DFT results

Q: What does DFT (r2SCAN) give for Sr3CoN3 (space group P6_3/m)?
A: The magnetic moment per atom is 0.0 μB/atom.

Q: What does DFT (r2SCAN) give for CaAc2ThAs4 (space group P4/mmm)?
A: The density ρ is 7.00 g/cc, the energy relative to competing phases is 93 meV per atom, the atomisation energy per atom is 4.92 eV atom⁻¹ and the density of states at the Fermi level is 0.09 per eV per atom.

Q: What does DFT (r2SCAN) give for OsIr4PtBe4 (space group P4/mmm)?
A: The density ρ is 17.15 g/cc, the energy relative to competing phases is 4 meV per atom, the atomisation energy per atom is 6.28 eV atom⁻¹ and the density of states at the Fermi level is 0.33 per eV per atom.

Task: estimate the DFT (r2SCAN) result for La2BiThO4 (space group P4/mmm).
Answer: density ρ 8.08 g/cc, energy relative to competing phases 5 meV per atom, atomisation energy per atom 6.83 eV atom⁻¹ and density of states at the Fermi level 0.09 per eV per atom